Simulation summary

HSE06 hybrid DFT predicts that Cu2HgGeS3Te (space group Cm) has a theoretical band gap E$_g$ of 0.94 eV.

DFT (PBEsol) predicts that RbNa$_2$SbO$_4$ (space group I-42m, no. 121) ((001)-plane biaxial strain: +3%) has a low-frequency dielectric constant of 7.4.

M11-L gives KAsS$_2$ (space group P-3m1, no. 164) a conduction-band effective mass of 0.24 m0.

r2SCAN meta-GGA gives YScIn$_2$N$_4$ (space group R-3m, no. 166) (+0.8% uniaxial strain parallel to [0001]) a theoretical minimum vertical band gap of 2.303 eV.

DFT (PBEsol) gives TaCoGe (space group F-43m, no. 216) a V/N of 15.0 Å3/atom.

Stillinger-Weber (force field) gives ordered Hg$_{0.25}$Zn$_{0.75}$S$_{0.75}$Se$_{0.25}$ (space group R3m, no. 160) a lowest Γ-point phonon frequency excluding acoustic modes (imaginary reported as negative) of 45.31 cm-1.

DFT (PBEsol) predicts that PTaO$_4$ (space group Cm, no. 8) has a lowest Γ-point phonon frequency excluding acoustic modes (imaginary reported as negative) of -429.2 cm-1, a one-third of the trace of the high-frequency dielectric tensor of 5.102 and a zero-frequency electronic refractive index (directional average) of 2.259.

DFT (PBEsol) gives BeCd$_3$Se$_4$ (space group I-42m, no. 121) (remark: doubtful) a one-third of the trace of the high-frequency dielectric tensor of 7.404 and a zero-frequency electronic refractive index (directional average) of 2.721.